Simulation summary

Ba$_{5}$Ti$_{4}$MoO$_{15}$ (Cmmm, #65) by r²SCAN+U => ρ 6.24 g/cm3, E$_{compound}$ − E$_{competing}$ phases 5 meV per atom, electronic DOS g(E$_{F}$) 0.03 per eV per atom
La3SnI3 (I4132) by r²SCAN+rVV10 => ρ 5.65 g/cm3, E$_{compound}$ − E$_{competing}$ phases -30 meV per atom, cohesive energy 4.33 eV/atom, electronic DOS g(E$_{F}$) 0.44 per eV per atom
Cs$_{2}$MoCl$_{6}$ (I4/mmm, #139) by r2SCAN meta-GGA => ρ 3.41 g/cm3, E$_{compound}$ − E$_{competing}$ phases -56 meV per atom, cohesive energy 3.41 eV/atom
Gd3AlO6 (Cmc21) by r2SCAN meta-GGA => ρ 7.25 g/cm3, E$_{compound}$ − E$_{competing}$ phases 12 meV per atom, cohesive energy 6.90 eV/atom